Calculated properties

Ta₅Ti₃ in No. 229 by PBEsol+DMFT => largest lasting moment of a d shell in the paramagnet 0.275 μB, largest instantaneous moment of a d shell 1.634 μB, mass enhancement of the quasiparticles 1.117
HfPdFeGa in No. 119, strained +3.6% in shear between [001] and [110] by PBEsol+DMFT => largest lasting moment of a d shell in the paramagnet 0.973 μB, largest instantaneous moment of a d shell 1.891 μB, mass enhancement of the quasiparticles 2.432
Mn₃Ga in No. 25, pressure: 4 GPa by PBEsol+DMFT => largest lasting moment of a d shell in the paramagnet 3.306 μB, largest instantaneous moment of a d shell 3.526 μB
Ti₂NbMoSe₈ in No. 8, (100) plane strained biaxially by +0.5% by PBEsol+DMFT => largest lasting moment of a d shell in the paramagnet 0.429 μB, largest instantaneous moment of a d shell 1.840 μB, mass enhancement of the quasiparticles 1.243
stannite CuMn₂InSe₄, uniaxial strain ε = -1% along [110] by PBEsol+DMFT => largest lasting moment of a d shell in the paramagnet 4.807 μB, largest instantaneous moment of a d shell 4.828 μB
LiVPtZn in No. 216, fixed LiNbPtZn cell by PBEsol+DMFT => largest lasting moment of a d shell in the paramagnet 0.577 μB, largest instantaneous moment of a d shell 2.275 μB, mass enhancement of the quasiparticles 1.473
Mo₂B (dimolybdenum boride) in No. 162 by PBEsol+DMFT => largest lasting moment of a d shell in the paramagnet 0.080 μB, largest instantaneous moment of a d shell 1.740 μB, mass enhancement of the quasiparticles 1.110
YTiPt₆ in No. 123 by PBEsol+DMFT => largest lasting moment of a d shell in the paramagnet 0.035 μB, largest instantaneous moment of a d shell 1.558 μB, mass enhancement of the quasiparticles 1.006
ZnV₂Se₄ in No. 12, (001) plane strained biaxially by +0.5% by PBEsol+DMFT => largest lasting moment of a d shell in the paramagnet 0.916 μB, largest instantaneous moment of a d shell 2.046 μB, mass enhancement of the quasiparticles 2.010
VWS₃Se in No. 156, pressure: 2 GPa by PBEsol+DMFT => largest lasting moment of a d shell in the paramagnet 0.481 μB, largest instantaneous moment of a d shell 1.814 μB, mass enhancement of the quasiparticles 1.466
orthorhombic perovskite strontium molybdate(IV) in No. 74, strained +6.75% in shear between [100] and [001] by PBEsol+DMFT => largest lasting moment of a d shell in the paramagnet 0.590 μB, largest instantaneous moment of a d shell 1.785 μB, mass enhancement of the quasiparticles 1.615
alpha-Sr₂VO₄ in No. 139 by PBEsol+DMFT => largest lasting moment of a d shell in the paramagnet 0.688 μB, largest instantaneous moment of a d shell 1.577 μB, mass enhancement of the quasiparticles 2.135
NiVO₄ in No. 13, pressure: 4.5 GPa by PBEsol+DMFT => largest lasting moment of a d shell in the paramagnet 0.812 μB, largest instantaneous moment of a d shell 1.399 μB, mass enhancement of the quasiparticles 2.798
HfNi6Ge6 in P6/mmm, -1.5% biaxial strain in the (0001) plane by PBEsol+DMFT => largest lasting moment of a d shell in the paramagnet 0.063 μB, largest instantaneous moment of a d shell 0.982 μB, mass enhancement of the quasiparticles 1.195
CaCu₂O₃ in No. 59, uniaxial strain ε = -3% along [100] by PBEsol+DMFT => largest lasting moment of a d shell in the paramagnet 0.810 μB, largest instantaneous moment of a d shell 0.926 μB
W₂MoCrN₄ in No. 189 by PBEsol+DMFT => largest lasting moment of a d shell in the paramagnet 0.908 μB, largest instantaneous moment of a d shell 2.130 μB, mass enhancement of the quasiparticles 1.456